First-principles data

Q: What does r2SCAN give for Mg3Zn11 (Immm)?
A: The volumetric mass density is 5.93 g/cm³, the formation energy ΔE$_{cp}$ relative to the most competing phases is 60 meV per atom, the crystal binding energy relative to isolated atoms is 1.57 eV atom⁻¹ and the electronic DOS g(E$_{F}$) is 0.26 per eV per atom.

Task: estimate the r2SCAN result for Pd₅SnTb (P4/mmm, no. 123).
Answer: volumetric mass density 10.69 g/cm³, formation energy ΔE$_{cp}$ relative to the most competing phases 19 meV per atom and electronic DOS g(E$_{F}$) 0.17 per eV per atom

Q: What does r2SCAN give for LaTiN2 (P4/nmm)?
A: The volumetric mass density is 6.21 g/cm³, the formation energy ΔE$_{cp}$ relative to the most competing phases is 56 meV per atom, the crystal binding energy relative to isolated atoms is 6.23 eV atom⁻¹ and the electronic DOS g(E$_{F}$) is 0.33 per eV per atom.

Q: What does r2SCAN give for Cr3Ni (Cmmm)?
A: The volumetric mass density is 7.24 g/cm³, the formation energy ΔE$_{cp}$ relative to the most competing phases is 68 meV per atom, the crystal binding energy relative to isolated atoms is 3.71 eV atom⁻¹ and the electronic DOS g(E$_{F}$) is 0.68 per eV per atom.

Task: estimate the r2SCAN result for Co$_{3}$Pd$_{5}$ (P4/mmm).
Answer: volumetric mass density 10.87 g/cm³, formation energy ΔE$_{cp}$ relative to the most competing phases 28 meV per atom, crystal binding energy relative to isolated atoms 4.33 eV atom⁻¹ and electronic DOS g(E$_{F}$) 1.14 per eV per atom

Task: estimate the r2SCAN result for Zn$_{2}$Mn$_{3}$O$_{8}$ (P4$_{3}$32).
Answer: volumetric mass density 5.16 g/cm³, formation energy ΔE$_{cp}$ relative to the most competing phases 14 meV per atom and crystal binding energy relative to isolated atoms 4.64 eV atom⁻¹
In the lab, Zn2Mn3O8 (ordered spinel) shows a density of 5.06 g/cm³ (X-ray density).

Q: What does optB86b-vdW give for InAsS3 (Cmc21)?
A: The volumetric mass density is 4.34 g/cm³ and the formation energy ΔE$_{cp}$ relative to the most competing phases is 8 meV per atom.

Q: What does LDA give for orthorhombic PtSi?
A: The volumetric mass density is 12.65 g/cm³, the formation energy ΔE$_{cp}$ relative to the most competing phases is -44 meV per atom and the electronic DOS g(E$_{F}$) is 0.23 per eV per atom.
In the lab, it shows a density of 12.394 g/cm³ (MnP type, X-ray density).

Task: estimate the r2SCAN result for Lu$_{3}$Ga$_{5}$O$_{12}$ garnet.
Answer: volumetric mass density 7.85 g/cm³, formation energy ΔE$_{cp}$ relative to the most competing phases -24 meV per atom and crystal binding energy relative to isolated atoms 5.85 eV atom⁻¹

Q: What does r2SCAN give for RbV$_{4}$O$_{8}$ (I4/m)?
A: The volumetric mass density is 4.72 g/cm³, the formation energy ΔE$_{cp}$ relative to the most competing phases is 20 meV per atom, the crystal binding energy relative to isolated atoms is 5.85 eV atom⁻¹ and the electronic DOS g(E$_{F}$) is 0.46 per eV per atom.

Q: What does r²SCANh give for Zr$_{2}$GaN (P6$_{3}$/mmc)?
A: The volumetric mass density is 6.89 g/cm³ and the formation energy ΔE$_{cp}$ relative to the most competing phases is 75 meV per atom.

Q: What does r²SCAN+rVV10 give for Tl$_{2}$Mg(CO$_{3}$)$_{2}$ (R$\bar{3}$)?
A: The volumetric mass density is 5.85 g/cm³, the formation energy ΔE$_{cp}$ relative to the most competing phases is 4 meV per atom and the crystal binding energy relative to isolated atoms is 5.25 eV atom⁻¹.

Q: What does r2SCAN give for Cd$_{2}$ZnSe$_{2}$S (Cmc2$_{1}$)?
A: The volumetric mass density is 5.24 g/cm³, the formation energy ΔE$_{cp}$ relative to the most competing phases is 23 meV per atom and the crystal binding energy relative to isolated atoms is 2.75 eV atom⁻¹.

Q: What does r2SCAN give for P$_{2}$O$_{5}$ (Fdd2) (spin-unpolarized)?
A: The volumetric mass density is 2.66 g/cm³ and the crystal binding energy relative to isolated atoms is 5.11 eV atom⁻¹.
In experiments on P4O10 (orthorhombic, Fdd2), the density is 2.7 g/cm³. In experiments on P4O10 (phase not stated), the cohesive energy is 1612.8 kcal/mol (crystalline, atomization enthalpy at 298 K, thermochemical enthalpies).

Q: What does r2SCAN give for Zr$_{4}$GaN$_{2}$ (Cmcm)?
A: The volumetric mass density is 7.01 g/cm³, the formation energy ΔE$_{cp}$ relative to the most competing phases is 35 meV per atom, the crystal binding energy relative to isolated atoms is 6.40 eV atom⁻¹ and the electronic DOS g(E$_{F}$) is 0.34 per eV per atom.

Task: estimate the r²SCAN+rVV10 result for HfBeBi (P4/nmm).
Answer: volumetric mass density 10.34 g/cm³, formation energy ΔE$_{cp}$ relative to the most competing phases 517 meV per atom, crystal binding energy relative to isolated atoms 4.15 eV atom⁻¹ and electronic DOS g(E$_{F}$) 0.72 per eV per atom

Task: estimate the r2SCAN result for TmAgW$_{2}$O$_{8}$ (P2/c).
Answer: volumetric mass density 8.58 g/cm³ and formation energy ΔE$_{cp}$ relative to the most competing phases 23 meV per atom

Task: estimate the HSE06 result for La$_{24}$MgTi$_{7}$O$_{48}$ (Cm).
Answer: volumetric mass density 5.77 g/cm³ and formation energy ΔE$_{cp}$ relative to the most competing phases 61 meV per atom

Task: estimate the r²SCAN+rVV10 result for LiInTeSe (I2$_{1}$2$_{1}$2$_{1}$).
Answer: volumetric mass density 4.69 g/cm³, formation energy ΔE$_{cp}$ relative to the most competing phases 10 meV per atom and crystal binding energy relative to isolated atoms 3.25 eV atom⁻¹

Task: estimate the PBE0 result for Sr$_{24}$Ca$_{7}$MgO$_{32}$ (R3m).
Answer: volumetric mass density 4.63 g/cm³ and formation energy ΔE$_{cp}$ relative to the most competing phases 53 meV per atom

Q: What does r2SCAN give for La$_{2}$Pd$_{6}$P$_{3}$ (P$\bar{6}$2m)?
A: The volumetric mass density is 8.39 g/cm³, the formation energy ΔE$_{cp}$ relative to the most competing phases is 25 meV per atom, the crystal binding energy relative to isolated atoms is 4.88 eV atom⁻¹ and the electronic DOS g(E$_{F}$) is 0.37 per eV per atom.

Task: estimate the r2SCAN result for Co$_{6}$Si$_{2}$B (P$\bar{6}$2m) (spin-unpolarized).
Answer: volumetric mass density 8.00 g/cm³, crystal binding energy relative to isolated atoms 5.00 eV atom⁻¹ and electronic DOS g(E$_{F}$) 1.484 per eV per atom

Q: What does r2SCAN give for Ru$_{2}$VIn (P4/mmm)?
A: The volumetric mass density is 10.27 g/cm³, the formation energy ΔE$_{cp}$ relative to the most competing phases is -3 meV per atom, the crystal binding energy relative to isolated atoms is 5.19 eV atom⁻¹ and the electronic DOS g(E$_{F}$) is 0.46 per eV per atom.

Q: What does r2SCAN give for AgAuTe (C2/m)?
A: The volumetric mass density is 9.32 g/cm³, the formation energy ΔE$_{cp}$ relative to the most competing phases is 2 meV per atom, the crystal binding energy relative to isolated atoms is 2.94 eV atom⁻¹ and the electronic DOS g(E$_{F}$) is 0.08 per eV per atom.